First-principles data

La2C2Se (C2/c) by DFT (PBEsol) -> shear modulus 33 GPa, Young's modulus 86 GPa